First-principles data

TASK predicts that F4SbTl [C2, No. 5] has a calculated bandgap of 5.96 eV.

HSE12s predicts that NbW [Fd-3m, No. 227] has a calculated bandgap of 0.00 eV.

HSE06 predicts that ordered W0.5Mo0.5O3 [R3m, No. 160] (at a pressure of 6 GPa) has a calculated bandgap of 3.29 eV.

AM05 gives ordered Sr0.5Ca0.5AuGa [P-3m1, No. 164] a calculated bandgap of 0.00 eV.

LDA predicts that AuClIRb [Cm, No. 8] (in the KAuICl lattice) has a calculated bandgap of 2.82 eV.

HSE06 predicts that AsGa4N3 [Cm, No. 8] has a calculated bandgap of 0.00 eV.

BEEF-vdW predicts that Al2GaV3Zn6 [C2/m, No. 12] has a calculated bandgap of 0.00 eV.

HSE06 predicts that CoCu2GeSe4 [I-42m, No. 121] has a calculated bandgap of 1.05 eV.

HSE06 predicts that MoZr5 [C2/m, No. 12] ((001)-plane biaxial strain: +1.2%) has a calculated bandgap of 0.00 eV.

LDA predicts that GaAlAs2 [P21/m] (on the lattice of GaAlP2) (remark: doubtful: the gap is so narrow that the bands may be crossed or inverted) has a calculated bandgap of 0.14 eV.

EV93 gives ordered CaAl0.5Ga0.5TaO5 [C2, No. 5] a calculated bandgap of 4.12 eV.

WC gives ordered Mg0.5Hg0.25Zn0.25Te [Pmm2, No. 25] ((100)-plane biaxial strain: -0.8%) a calculated bandgap of 0.95 eV.